nickel monoxide in R-3m, +2.4% uniaxial deformation along [0001] | MACE-MPA-0 (machine-learned potential) | strain energy Es: 5.384 meV atom⁻¹ | applied uniaxial stress (σ > 0 for tension): 7.756 GPa
alpha-cuprous aluminum chloride, +0.5% uniaxial deformation along [001] | PBEsol | softest optical mode frequency at q = 0 (negative if unstable): 51.85 cm⁻¹ | ⟨ε∞⟩: 3.172 | n_avg (long-wavelength limit, mean over directions): 1.781 | optical birefringence (extraordinary minus ordinary): 0.048
Al4C2Ge in R3m | PBE | density of states N(E) averaged over approximately EF ± 0.2 eV: 0.274 states/eV per atom
germanium(II) sulfide, ultrathin sheet | optB88-vdW | VBM depth below vacuum: 5.29 eV
lead zirconate titanate 50/50 in Cm | HSE06 | theoretical lowest direct band-gap energy E_dir: 3.897 eV
Hf2ZrTiO8 in Cm, +1.5% uniaxial deformation along [001] | PBEsol | longest Ti–X distance (X = first-shell neighbor): 2.014 Å | average transverse strain: -0.492 %
Al2CS in R3m, -1.2% (0001) biaxial strain | PBE | perpendicular strain ε⊥ along the (0001) normal: 0.512 %
PtPd2NiSi4 in Pm, -2% (010) biaxial strain | SevenNet-0 (machine-learned potential) | strain energy Es: 2.448 meV atom⁻¹ | ⟨σ∥⟩ (tension positive): -1.335 GPa